Simulation summary

| crystal | system | functional | remark | result |
|---|---|---|---|---|
| InGaZnO$_4$ (amorphous) | O atom (neighbours Ga at 1.85 Å (which has 4 O), Ga at 1.92 Å (5 O), Zn at 1.93 Å (4 O)), quenched sample no. 4, free of defects, convolved with a 1 eV broadening function, energies calibrated on the observed peak of ZnO | LAK with a full core hole on r2SCAN geometries | such values missed their lab check; a learned potential made the glass | onset energy of the oxygen K-edge NEXAFS spectrum at the 0.25 Mb level 532.55 eV; normalized first moment of the O K-edge XAS spectrum over 528–548 eV 538.75 eV; photon energy of the 1st of 2 absorption maxima at the oxygen K edge 535.0 eV; energy of the 2nd of 2 peaks in the O K-edge XANES 540.9 eV |
| amorphous mixed oxide of indium, gallium and zinc in the atomic proportions 1:3:6 | O atom (bonded to 2 Ga at 1.76 to 1.80 Å), defect-free quenched configuration #1 | r2SCAN with semicore states | such values missed their lab check; a learned potential made the glass; the sign means little, as η is near 1 | ¹⁷O quadrupolar coupling constant C_Q -5.10 MHz |
| aqueous cleavage of the Si-Si bond of SiF-Si under the dimer of a nine-atom cage cut from Si(100) and capped with H (a cluster model of silicon) by HF | 3 added explicit waters, c(etchant) = 1 mol/L, along the associative path | PBE0-D3(BJ)/SMD//B3LYP-D4 | this method missed its lab check; the change with temperature is unreliable | common logarithm of the transition-state theory (TST) rate per bond per second in 1 molar etchant at 80 °C -1.8 |
| the aqueous cleavage of the Si-F bond of Si(OH)2F-F by OH⁻ | 3 further explicit waters, etchant at 1 mol/L, an alternative to the lowest path found, associative path | ωB97M-V/SMD//B3LYP-D4 | this method missed its lab check | activation free energy at 25 °C (largest rise from the reactants or any earlier minimum) 56.9 kJ mol⁻¹ |
| trimethylsiloxy-functionalized α-cristobalite SiO2(101) (2.4 OSiMe3 and 2.4 OH per nm²) with adsorbed AlCl3 | associative (non-dissociative) adsorption at 0.61 nm⁻² | r2SCAN+rVV10 | distant slab atoms move, so it may depend on the cell's size; one of several forms of this termination | surface distortion energy 0.53 eV; molecular deformation energy on adsorption 0.42 eV; adsorbate-surface interaction energy E$_{int}$ at the adsorbed geometry -2.54 eV; non-local van der Waals contribution to the adsorption energy -0.52 eV; zero-point vibrational energy difference upon adsorption 0.04 eV; maximum harmonic frequency of the adsorbate 562 cm⁻¹ |
| O-covered Mo(110) (0.50 ML, threefold sites, 2×1) | Ti atom (in C6H18N3Ti; bonded to 3 N, and to 2 O of the surface) of the adsorbed product of the step Ti(NMe2)4 → Ti(NMe2)3* + NMe2*, θ = 0.89 nm⁻² | r2SCAN+rVV10 | the product may have lower forms | shortest Ti–N bond length 1.92 angstrom; Ti-N bond length (max) 2.08 angstrom; shortest Ti(adsorbate)–O(surface) bond length 1.97 angstrom; longest Ti–O(surf) bond length 2.09 angstrom; height h above the top non-H atom of the adsorbate-free slab 1.6 angstrom |
| conversion of H$_2$O* + O* into 2 OH* on the Ru(10$\bar{1}$5) slab | - | RPBE//rev-vdW-DF2 | the barrier may be too low, as DFT didn't follow the whole path | activation energy relative to the separately adsorbed reactants 0.71 eV |
| borosilicate glass with four B to 15 Si (modelled as Si30B8O72) | reaction B-O + HF → B-F + H-O of one molecule with one B-O bond, at one 1.36 Å bond picked as typical, with the attacked B bonded to 3 O, and the leaving O to 1 B and 1 Si at an angle of 125° to the bond | r2SCAN+rVV10 | the glass is a bond-switching model; the attacked bond doesn't fully break | zero-point energy (ZPE) contribution to the transition state energy, referenced to the isolated molecule and the empty glass -0.01 eV; ΔE$_{ZPE}$ for the reaction (starting from the free gas and the empty glass) 0.10 eV |
| gas-phase dissociation HfEt(NMe2) → HfEt + NMe2 | - | B2GP-PLYP-D3(BJ)//ωB97X-D3(BJ) | not checked against measurements; the spin-orbit correction may lower a closed shell slightly too much | bond cleavage energy at 0 K 4.12 eV |
| NH$_3$(ads) layer on HfSi(210) (Si-term., b < c < a) | simulation cell of 1.07 nm² in the surface plane | optB88-vdW//rev-vdW-DF2 | not checked against measurements | mean adsorption energy (per adsorbate, negative for favorable adsorption) at a surface density of 0.9 nm⁻² -1.32 eV; mean adsorption energy (per adsorbate, negative for favorable adsorption) at a surface density of 1.9 nm⁻² -1.26 eV; mean adsorption energy (per adsorbate, negative for favorable adsorption) at a surface density of 2.8 nm⁻² -1.19 eV; mean adsorption energy (per adsorbate, negative for favorable adsorption) at a surface density of 3.7 nm⁻² -1.14 eV; mean adsorption energy (per adsorbate, negative for favorable adsorption) at a surface density of 4.7 nm⁻² -1.00 eV; mean adsorption energy (per adsorbate, negative for favorable adsorption) at a surface density of 5.6 nm⁻² -0.89 eV |
| single Si adatom on the Al(111) surface | - | RPBE | the same calculation in r2SCAN+rVV10 missed its lab check on barriers | surface migration energy by the hopping mechanism, easiest direction 0.055 eV |
| amorphous mixed oxide of indium, gallium and zinc in the atomic proportions 1:1:2 | O atom (bonded to 2 Ga and 1 Zn; 2.77 Å from the defect) at interstitial H (charge -1; as a hydroxyl; nearest metals Zn at 2.4 Å, Ga at 2.6 Å, Ga at 2.7 Å, Zn at 3.0 Å and Ga at 3.0 Å) | HSE06 on r2SCAN geometries | such values missed their lab check; a learned potential made the glass; metals trap two of the electrons, and in HSE06 such forms are almost never as stable as charge +1 | ¹⁷O quadrupolar coupling constant C_Q 5.60 MHz |
| gas-phase reaction Li(NEt2) → Li(NHEt) + C2H4 | - | r2SCAN-D4//PBE0-D3(BJ) | not checked against measurements | enthalpy of reaction at 298 K 92.2 kJ mol⁻¹ |
| reaction cyclo[CH(SiH)CHCHCHCH]* → (Cp)* + SiH* on Si-terminated CoSi$_2$(111) | - | rev-vdW-DF2 | this method missed its lab check; the barrier may be too low, as DFT didn't follow the whole path | forward activation barrier from the adsorbed reactant 0.92 eV |
| cubic perovskite SrTiO$_3$ | Ru atom occupying a Sr lattice site (Ru$_{Sr}$) | DD-RSH-CAM | - | d$_{NN}$(Ru–O) at q = +4 1.60 angstrom; displacement of Ru from the lattice site in charge state +4 0.98 angstrom; d$_{NN}$(Ru–O) at q = +3 1.83 angstrom; displacement of Ru from the lattice site in charge state +3 1.13 angstrom; d$_{NN}$(Ru–O) at q = +2 1.88 angstrom; displacement of Ru from the lattice site in charge state +2 1.05 angstrom |
| clean α-Al$_2$O$_3$(0001) surface | surface Al atom (bonded to 3 O, and to N of the adsorbate; 0.5 Å above the adsorbate-free surface's top heavy atom) beside intact adsorbed SiH2(NHtBu)2, θ = 0.73 nm⁻² | HSE06 ΔSCF on r2SCAN+rVV10 geometries | its lab check passed, but had no case like this; partly dissociated, with a bond stretched by over 18%; its calibration, in a metal, may not carry over; a bond of the surface opens | aluminum 2p3/2 ionisation energy referred to the adsorbate-free surface's vacuum level after calibration against a single measured line 78.34 eV |